binary-encounter-Bethe (BEB) theory on Hartree-Fock orbitals with an ωB97M-V threshold gives gaseous BBrI (name: bromoiodoboron) (remark: not checked against measurements) an electron-impact ionization rate coefficient (Maxwellian electrons, kT = 2 eV) of 5.5e-16 m³/s, an electron-impact ionization rate coefficient (Maxwellian electrons, kT = 3 eV) of 3.7e-15 m³/s, an electron-impact ionization rate coefficient (Maxwellian electrons, kT = 5 eV) of 2.1e-14 m³/s and an electron-impact ionization rate coefficient (Maxwellian electrons, kT = 10 eV) of 9.3e-14 m³/s.
binary-encounter-Bethe (BEB) theory on Hartree-Fock orbitals with an ωB97M-V threshold gives gaseous norbornadiene (name: bicyclo[2.2.1]hepta-2,5-diene) (remark: not checked against measurements) an electron-impact ionization rate coefficient (Maxwellian electrons, kT = 2 eV) of 5.1e-16 m³/s, an electron-impact ionization rate coefficient (Maxwellian electrons, kT = 3 eV) of 3.6e-15 m³/s, an electron-impact ionization rate coefficient (Maxwellian electrons, kT = 5 eV) of 2.1e-14 m³/s and an electron-impact ionization rate coefficient (Maxwellian electrons, kT = 10 eV) of 1.1e-13 m³/s.
binary-encounter-Bethe (BEB) theory on Hartree-Fock orbitals with an ωB97M-V threshold predicts that gaseous YF (name: yttrium monofluoride) (remark: not checked against measurements; Hartree-Fock's electronic state may differ from DFT's) has an electron-impact ionization rate coefficient (Maxwellian electrons, kT = 2 eV) of 2.2e-15 m³/s, an electron-impact ionization rate coefficient (Maxwellian electrons, kT = 3 eV) of 8.6e-15 m³/s, an electron-impact ionization rate coefficient (Maxwellian electrons, kT = 5 eV) of 2.9e-14 m³/s and an electron-impact ionization rate coefficient (Maxwellian electrons, kT = 10 eV) of 8.2e-14 m³/s.
binary-encounter-Bethe (BEB) theory on Hartree-Fock orbitals with an ωB97M-V threshold gives gaseous Ru(PMe3) (name: (trimethylphosphine)ruthenium) (remark: not checked against measurements; Hartree-Fock's electronic state may differ from DFT's) an electron-impact ionization rate coefficient (Maxwellian electrons, kT = 2 eV) of 2.5e-15 m³/s, an electron-impact ionization rate coefficient (Maxwellian electrons, kT = 3 eV) of 1e-14 m³/s, an electron-impact ionization rate coefficient (Maxwellian electrons, kT = 5 eV) of 4e-14 m³/s and an electron-impact ionization rate coefficient (Maxwellian electrons, kT = 10 eV) of 1.5e-13 m³/s.
binary-encounter-Bethe (BEB) theory on Hartree-Fock orbitals with an ωB97M-V threshold gives gaseous SiMe4 (name: tetramethylsilane) (remark: not checked against measurements) an electron-impact ionization rate coefficient (Maxwellian electrons, kT = 2 eV) of 3.3e-16 m³/s, an electron-impact ionization rate coefficient (Maxwellian electrons, kT = 3 eV) of 2.9e-15 m³/s, an electron-impact ionization rate coefficient (Maxwellian electrons, kT = 5 eV) of 2e-14 m³/s and an electron-impact ionization rate coefficient (Maxwellian electrons, kT = 10 eV) of 1.1e-13 m³/s.
binary-encounter-Bethe (BEB) theory on Hartree-Fock orbitals with an ωB97M-V threshold predicts that gaseous Fe(iPr-amd) (name: (N,N'-diisopropylacetamidinato)iron) (remark: not checked against measurements; Hartree-Fock's electronic state may differ from DFT's; a ground state's spin is unsure) has an electron-impact ionization rate coefficient (Maxwellian electrons, kT = 2 eV) of 2e-15 m³/s, an electron-impact ionization rate coefficient (Maxwellian electrons, kT = 3 eV) of 9.1e-15 m³/s, an electron-impact ionization rate coefficient (Maxwellian electrons, kT = 5 eV) of 4.2e-14 m³/s and an electron-impact ionization rate coefficient (Maxwellian electrons, kT = 10 eV) of 1.9e-13 m³/s.
binary-encounter-Bethe (BEB) theory on Hartree-Fock orbitals with an ωB97M-V threshold predicts that gaseous SiMe2(OtBu) (name: (tert-butoxo)dimethylsilicon) (remark: not checked against measurements) has an electron-impact ionization rate coefficient (Maxwellian electrons, kT = 2 eV) of 7.8e-16 m³/s, an electron-impact ionization rate coefficient (Maxwellian electrons, kT = 3 eV) of 4.5e-15 m³/s, an electron-impact ionization rate coefficient (Maxwellian electrons, kT = 5 eV) of 2.6e-14 m³/s and an electron-impact ionization rate coefficient (Maxwellian electrons, kT = 10 eV) of 1.4e-13 m³/s.
binary-encounter-Bethe (BEB) theory on Hartree-Fock orbitals with an ωB97M-V threshold predicts that gaseous Si2H5(NiPr2) (name: (diisopropylamino)disilane) (remark: not checked against measurements) has an electron-impact ionization rate coefficient (Maxwellian electrons, kT = 2 eV) of 7.1e-16 m³/s, an electron-impact ionization rate coefficient (Maxwellian electrons, kT = 3 eV) of 5.1e-15 m³/s, an electron-impact ionization rate coefficient (Maxwellian electrons, kT = 5 eV) of 3.3e-14 m³/s and an electron-impact ionization rate coefficient (Maxwellian electrons, kT = 10 eV) of 1.8e-13 m³/s.
binary-encounter-Bethe (BEB) theory on Hartree-Fock orbitals with an ωB97M-V threshold gives gaseous tBuF (name: tert-butyl fluoride) (remark: not checked against measurements) an electron-impact ionization rate coefficient (Maxwellian electrons, kT = 2 eV) of 1.1e-16 m³/s, an electron-impact ionization rate coefficient (Maxwellian electrons, kT = 3 eV) of 1.2e-15 m³/s, an electron-impact ionization rate coefficient (Maxwellian electrons, kT = 5 eV) of 9.9e-15 m³/s and an electron-impact ionization rate coefficient (Maxwellian electrons, kT = 10 eV) of 6.3e-14 m³/s.
binary-encounter-Bethe (BEB) theory on Hartree-Fock orbitals with an ωB97M-V threshold gives gaseous HfH3(SH) (name: trihydrido(sulfanyl)hafnium) (remark: not checked against measurements; Hartree-Fock's electronic state may differ from DFT's) an electron-impact ionization rate coefficient (Maxwellian electrons, kT = 2 eV) of 2.7e-16 m³/s, an electron-impact ionization rate coefficient (Maxwellian electrons, kT = 3 eV) of 2.4e-15 m³/s, an electron-impact ionization rate coefficient (Maxwellian electrons, kT = 5 eV) of 1.6e-14 m³/s and an electron-impact ionization rate coefficient (Maxwellian electrons, kT = 10 eV) of 7.7e-14 m³/s.
binary-encounter-Bethe (BEB) theory on Hartree-Fock orbitals with an ωB97M-V threshold gives gaseous TaO(OH)3 (name: trihydroxooxotantalum) (remark: not checked against measurements; Hartree-Fock's electronic state may differ from DFT's) an electron-impact ionization rate coefficient (Maxwellian electrons, kT = 2 eV) of 9.4e-17 m³/s, an electron-impact ionization rate coefficient (Maxwellian electrons, kT = 3 eV) of 1.1e-15 m³/s, an electron-impact ionization rate coefficient (Maxwellian electrons, kT = 5 eV) of 8.8e-15 m³/s and an electron-impact ionization rate coefficient (Maxwellian electrons, kT = 10 eV) of 5.6e-14 m³/s.
binary-encounter-Bethe (BEB) theory on Hartree-Fock orbitals with an ωB97M-V threshold gives gaseous SiCl3(OH) (name: trichloro(hydroxy)silane) (remark: not checked against measurements) an electron-impact ionization rate coefficient (Maxwellian electrons, kT = 2 eV) of 1.3e-16 m³/s, an electron-impact ionization rate coefficient (Maxwellian electrons, kT = 3 eV) of 1.5e-15 m³/s, an electron-impact ionization rate coefficient (Maxwellian electrons, kT = 5 eV) of 1.3e-14 m³/s and an electron-impact ionization rate coefficient (Maxwellian electrons, kT = 10 eV) of 7.7e-14 m³/s.